DFT results

MgCl2 (10-14), reaction Mg(NMe2)* + Cl* → Mg vacancy + MgCl(NMe2)(g) at a top Mg atom (originally bonded to 5 Cl), 1.56 nm² supercell | rev-vdW-DF2//r²SCAN+rVV10 (remark: not checked against measurements) | E_des of the etch product 3.55 eV
pair of neutral Ti and Zn atoms in vacuum, lowest of the calculated electronic states | scalar-relativistic r²SCAN | ε_HOMO(R = 1.1 Å) -3.65 eV | ε_HOMO(R = 1.2 Å) -3.20 eV | ε_HOMO(R = 1.3 Å) -2.83 eV | ε_HOMO(R = 1.4 Å) -3.74 eV | ε_HOMO(R = 1.5 Å) -3.72 eV | ε_HOMO(R = 1.6 Å) -3.71 eV
a-InGaZnO (In:Ga:Zn = 1:3:2), O atom (bonded to 2 Ga and 2 Zn; 2.84 Å from the defect) at interstitial H (charge +1; as a hydroxyl; nearest metals Zn at 2.4 Å, In at 2.5 Å, In at 2.8 Å, Ga at 2.9 Å and Zn at 2.9 Å) | r2SCAN (remark: not checked against measurements; a learned potential made the glass; without the cell's charged background, about 0.2 eV higher per unit of positive charge; with the core hole its sign may differ) | ΔEB(O 1s, initial state) with respect to the pristine-film O average 0.23 eV | defect-induced initial-state shift in the O 1s binding energy of the same atom 0.10 eV
amorphous In-Ga-Zn oxide (In:Ga:Zn = 3:1:1), O atom (bonded to 2 In and 1 Ga; 3.20 Å from the defect) at an O vacancy (charge 0; the missing O was bonded to 2 In and 1 Zn; nearest metals In at 2.0 Å, Zn at 2.1 Å, In at 2.6 Å, In at 2.7 Å and Ga at 3.4 Å) | r2SCAN (remark: not checked against measurements; a learned potential made the glass; it may ionize in a larger cell; with the core hole its sign may differ) | ΔEB(O 1s, initial state) with respect to the pristine-film O average 0.34 eV | defect-induced initial-state shift in the O 1s binding energy of the same atom 0.05 eV
anion dissociation (BFCl2⁻ → BCl2⁻ + F, gas phase) | ωB97M-V//ωB97X-D3(BJ) (remark: not checked against measurements) | energy of dissociation at 0 K 5.82 eV
substitutional P on Si sites at the (114)[1-10] symmetric tilt grain boundary of C11b-MoSi2, Γ = 1/0.81 atoms/nm² | RPBE (remark: not checked against measurements; the fracture surfaces are metastable) | Rice-Wang ΔW_sep per solute, most favorable free-surface site on either side of the fracture (< 0 embrittling) -0.44 eV
cubic Mo in No. 229, substitutional Bi atom | r2SCAN | point-defect relaxation volume from a 216-site supercell calculation 7.3 Å³ | shortest defect–Mo distance 2.82 Å | Bader net charge of the bismuth atom forming the defect -0.38 e
In-Ga-O in the amorphous phase (In:Ga at. ratio 1:5), Ga atom (neighbours O at 1.81, 1.86, 1.86 and 1.90 Å; H at 2.18 Å; nearest metal Ga at 2.93 Å; 2.18 Å from the defect) at interstitial H (charge 0; as H on metal; nearest metals Ga at 2.2 Å, In at 2.8 Å, Ga at 2.8 Å, Ga at 3.0 Å and Ga at 3.1 Å) | HSE06 on r²SCAN geometries (remark: a learned potential made the glass; the structure isn't a minimum in HSE06; this form is never the stable one in HSE06) | atomic s spin population ρs in the PAW sphere -0.007 electrons | p component of the local spin magnetization in the PAW sphere -0.002 electrons | d-orbital spin population in the atom's PAW sphere 0.012 electrons
freestanding (-111)-oriented monoclinic ZrO2 (P21/c) thin film with a thickness of 5 cation layers, 1 O replaced by 2 Cl apiece on each surface per 44 Å² cell | r²SCAN+rVV10 (remark: not checked against measurements) | mean bond length of surface chlorine with 2 cation neighbours 2.67 Å | mean net Bader charge of surface Cl coordinated to 2 metal atoms -0.69 e | mean bond length of surface oxygen with 3 cation neighbours 2.12 Å | mean net Bader charge of surface O coordinated to 3 metal atoms -1.31 e | mean bond length of surface oxygen with 4 cation neighbours 2.19 Å | mean net Bader charge of surface O coordinated to 4 metal atoms -1.34 e
interstitial Na atom in amorphous hydrogenated silicon carbonitride, a-SiCN:H, containing 39 at.% H, defect charge 0, energetically preferred site of each cell, arithmetic mean over cells | r²SCAN+rVV10 on r²SCAN geometries (remark: not checked against measurements; the glass is a bond-switching model; charge or spin leaves the guest in some cells; the glass settled further in some cells) | solution energy with bulk sodium as the reference state 0.34 eV | formation energy with μ_Na set to the energy of an isolated Na atom -0.79 eV
t-ZrO2:Co (P42/nmc) with 6.25% Co on the cation sublattice and 3.12% charge-compensating V_O on the O sublattice, fully relaxed, single Zr30Co2O62 SQS | r2SCAN (remark: the same calculation in r2SCAN+rVV10 missed its lab check) | ΔE vs. Pca2_1 -10.9 meV per formula unit
parallel bilayer of WSi2N4 on MoSi2N4 in AbBcBbA BcCaCcB stacking, atomic planes listed from the bottom, A/B/C for anions, layers strained to share one in-plane unit cell | HSE06-D3(BJ) on r²SCAN+rVV10 geometries (remark: not checked against measurements) | change in electrostatic potential from the bottom vacuum to the top vacuum 127.7 mV
the gas-phase reaction BiH2Br → BiH2 + Br | r²SCAN-D4//PBE0-D3(BJ) (remark: not checked against measurements) | reaction enthalpy for bond cleavage at 298 K 252.3 kJ mol⁻¹
a-InGaZnO4 at a low density of 5.53 g/cm³, O atom (bonded to 1 In, 1 Ga and 2 Zn; to 1 Ga and 2 Zn without the defect; 3.64 Å from the defect) at an O vacancy (charge 0; the missing O was bonded to 2 In and 2 Zn; nearest metals In at 1.6 Å, In at 1.9 Å, Zn at 2.4 Å, Zn at 3.1 Å and Ga at 3.6 Å) | HSE06 on r²SCAN geometries (remark: such values missed their lab check; a learned potential made the glass; the sign means little, as η is near 1) | ¹⁷O quadrupole coupling C_Q (eQV_zz/h) -3.58 MHz
a-InGaZnO (In:Ga:Zn = 1:1:4), Zn atom (bonded to 4 O at 1.89 to 2.03 Å), pristine structure from quench run 4 | LAK on r²SCAN geometries (remark: such values missed their lab check; a learned potential made the glass; the sign means little, as η is near 1) | C_Q(⁶⁷Zn) -21.8 MHz
hexagonal Al5W in No. 182, stoichiometric composition | PBEsol + transition-state theory with r²SCAN vibrations (remark: the same calculation in r2SCAN missed its lab check on diffusion in compounds; a lower path may exist) | Arrhenius activation energy of the c-axis mass-transport diffusion coefficient of complete formula units (not a tracer coefficient) at 300 °C 4.96 eV | log10 of the mass-transport (not tracer) diffusion coefficient of whole formula units in cm²/s at 100 °C along the c axis -65.7 | log10 of the mass-transport (not tracer) diffusion coefficient of whole formula units in cm²/s at 300 °C along the c axis -42.3 | log10 of the mass-transport (not tracer) diffusion coefficient of whole formula units in cm²/s at 400 °C along the c axis -35.9
gas-phase reaction Mo(allyl) → Mo + allyl | CCSD(T)//ωB97X-D3(BJ) (remark: not checked against measurements) | energy required to break the bond at T = 0 K 1.82 eV
the reaction CH2CH* → CH2C* + H* on Al/Ir-terminated IrAl(110) | optB88-vdW//rev-vdW-DF2 (remark: the same calculation in rev-vdW-DF2 missed its lab check) | forward activation barrier from the adsorbed reactant 0.52 eV
HF2⁻ attack on the phosphosilicate glass (PSG) model cluster PO(OH)2-OSi(OH)3 in water with rupture of the P–O bond, with 3 extra explicit water molecules and 1 M etchant, via an associative route | ωB97M-V/SMD//B3LYP-D4 (remark: this method missed its lab check) | gas-phase electronic contribution to the activation free energy at 25 °C 118.1 kJ mol⁻¹ | implicit solvation contribution to the free energy barrier at 25 °C -21.5 kJ mol⁻¹ | zero-point component ΔE_ZPE of the Gibbs activation energy at 25 °C 4.7 kJ mol⁻¹ | ΔH_therm contribution to ΔG‡(25 °C) 0.4 kJ mol⁻¹ | -TΔS term in the Gibbs free energy barrier at 25 °C -0.3 kJ mol⁻¹
Al(CH3)BrCl* on Al-terminated Al3Ta(110) | RPBE//rev-vdW-DF2 (remark: the same calculation in rev-vdW-DF2 missed its lab check on binding energies) | harmonic Gibbs free energy of adsorption at 10 Pa and 200 °C 0.18 eV | harmonic Gibbs free energy of adsorption at 10 Pa and 300 °C 0.45 eV | harmonic Gibbs free energy of adsorption at 10 Pa and 400 °C 0.72 eV
Si(100)-(2×1) passivated with one H per dimer atom (two per dimer), etch step (*Si)2(*SiH)SiF + F(g) → (*Si)2SiF2 + *SiH• (F• breaking the Si-Si dimer bond), 1.18 nm² supercell | r²SCAN+rVV10 | d_Si-F (new bond, product) 1.60 Å
cubic ZnTe in No. 216, N at an interstitial site | G0W0@r²SCAN + r²SCAN+rVV10 relaxation energies (remark: a lower state may be missing; spin-orbit coupling matters here, and is left out; a doubtful quasiparticle; not converged with the cell's size; not checked against measurements) | acceptor ionization energy (0/−) 1.14 eV
atomic Cl adsorbed on W(110), with half a layer of O in threefold hollows (2×1), adsorbate loading of 0.88 per nm² | r²SCAN+rVV10 | shortest bond from adsorbate Cl to surface W 2.47 Å
van der Waals stack of 4 WS2 monolayers arranged as AbA/BcB/CbC/BcB, stacking sequence read from the bottom up, capital letters denote anions | HSE06 on r²SCAN+rVV10 geometries (remark: not checked against measurements) | computed bandgap energy 1.72 eV